Computed values

According to DFT (r2SCAN), intermetallic Sr₂ZnAl₂ (C2/m, #12) has a reflectivity at 450 nm of 53 %, a reflectivity at 550 nm of 50 %, a reflectivity at 633 nm of 54 % and a reflectivity at 650 nm of 55 %. At the DFT (r2SCAN) level, intermetallic YCu₈In₃ (R3m, #160) shows a reflectivity at 450 nm of 58 %, a reflectivity at 550 nm of 67 %, a reflectivity at 633 nm of 67 % and a reflectivity at 650 nm of 68 %. According to r2SCAN+rVV10, indium tin telluride (InSn₄Te₅) (R-3m, #166) has a reflectivity at 450 nm of 66 %, a reflectivity at 550 nm of 74 %, a reflectivity at 633 nm of 73 % and a reflectivity at 650 nm of 73 %. According to DFT (r2SCAN), nickel rhodium selenide (Ni₂RhSe₄) (P-1, #2) has a reflectivity at 450 nm of 49 %, a reflectivity at 550 nm of 52 %, a reflectivity at 633 nm of 51 % and a reflectivity at 650 nm of 51 %.